Simulation summary

[PBEsol] Zr2CS MAX phase, neutral zirconium-site vacancy (V_Zr), 32-atom cell: DOS near EF (about ±0.4 eV) = 0.261 states/eV per atom
[r²SCAN] orthorhombic Fe3CoB2 (Fmm2): net magnetic moment μ = 1.38 μB per atom
[PBE] orthorhombic ordered Sn0.5Si0.5O2 (C2221): volume = 17.4 Å^3/atom
[PBE] monoclinic ordered Cd0.25Mg0.75O (Cm): volume = 13.3 Å^3/atom
[EAM (force field)] Fe2CoNi (P4/mmm): lowest ω_opt(Γ) (< 0 if imaginary) = 192.1 1/cm
[PBE0@PBE] BiSbTe3 (P2/m), sheet, 2 layers: calculated bandgap = 1.18 eV
[PBEsol] MoSe2, neutral selenium-site vacancy (V_Se) in a sheet, 36-atom cell: ionization potential (IP) = 5.41 eV
[WC] tetragonal Zr3CN2 (I4/mmm): DOS near EF (about ±0.4 eV) = 0.253 states/eV per atom
[PBEsol] CrB-type ZrNi (010) surface, 9.9 Å film: mean distance to the closest neighbouring atom = 2.603 angstrom, height difference between the highest and lowest nuclei in the film = 7.534 angstrom, shortest interatomic distance = 2.562 angstrom
[PBE] orthorhombic TiIrO4 (010) surface (Cmmm), 9.8 Å film: mean distance to the closest neighbouring atom = 1.946 angstrom, height difference between the highest and lowest nuclei in the film = 9.072 angstrom, shortest interatomic distance = 1.829 angstrom
[vdW-DF-C09] monoclinic ZrSnSe4 (P2/m), substitutional indium impurity at the tin site (In_Sn), 1 in 4 (remark: doubtful): DOS near EF (about ±0.4 eV) = 0.297 states/eV per atom
[PBEsol] monoclinic ZrTi5N6 (100) surface (C2/m), 12.8 Å film: surface energy σ = 1.73 J/m²
[PW91] trigonal Ta2NbC3 (P-3m1), substitutional tungsten impurity at the niobium site (W_Nb), 1 in 4: DOS near EF (about ±0.4 eV) = 0.326 states/eV per atom
[PBEsol] orthorhombic ordered Ge0.5Si0.5O2 (Cmmm): unit cell dimension a = 6.062 angstrom, lattice constant b = 6.129 angstrom, c lattice constant = 2.785 angstrom, mass per unit volume = 5.286 g cm⁻³, mean distance to the closest neighbouring atom = 1.809 angstrom, shortest interatomic distance = 1.799 angstrom
[PBE] trigonal Si2GeC (P3m1): DOS near EF (about ±0.4 eV) = 0.213 states/eV per atom
[PET-MAD-S 1.6 (machine-learned potential)] rhombohedral GaBAsSb (11-20) surface (R3m), 3.8 Å film: surface energy σ = 0.67 J/m²